Calculated properties

Within PBEsol, Be1 Cd1 Se2 (No. 8) ((010) in-plane biaxial strain of -0.75%) is found to have a calculated energy band gap of 1.57 eV.

Within rev-vdW-DF2, Al1 Mo1 Ti4 (No. 123) (at the lattice parameters of V4MoAl) is found to have a calculated energy band gap of 0.00 eV.